First-principles data

compound	space group	system	theory	calculated band gap Eg [eV]	experiment
Sc4Sb2AsP	P-3m1, trigonal	-	BEEF-vdW	0.00	-
MgHgTe2	Pmn21, orthorhombic	-	rev-vdW-DF2	0.49	-
β-niobium subcarbide	-	-3% uniaxial strain along [11-20], other dimensions held	DFT-LDA	0.00	unstrained NbC0.5 (alloy, orthorhombic): band gap = 0 eV (a metal, no gap)
Ru3Co5	Cmmm, orthorhombic	-	r2SCAN meta-GGA	0.00	-
Ca2LaIn9	I4/mmm, tetragonal	I4/mmm order with 56% unlike pairs	mTASK	0.00	-
C2H7NS	Cc	at 1.5 GPa	HSEsol	4.89	-
Ta3Cr7FeAl	P3m1, trigonal	-	AM05	0.00	-
LiBaOH	P4/nmm, tetragonal	-	DFT-LDA	2.01	-
KMnSb	P4/nmm, tetragonal	-	PBEsol+DMFT	1.06	-
TaMoNiAl	F-43m, cubic	-0.75% uniaxial strain along [001]	vdW-DF-C09	0.00	-
Na2NiPbO4	P2/m, monoclinic	-	HISS	3.24	-
C2N2Te2	P212121, orthorhombic	-	HSE06+D3(BJ)	2.83	-
MoCoGaC	P-3m1	-	HSE06 hybrid DFT	0.00	-
Ti6IrBi	Pm-3	at 1.5 GPa	HSE06 hybrid DFT	0.00	-
V2NbGa2	P4/mbm, tetragonal	-1.6% uniaxial strain along [110]	v2-sregTM	0.00	-
hexagonal zinc(II) selenide	-	-	HISS	2.91	band gap = 2.8 eV (wurtzite, 0 K, direct)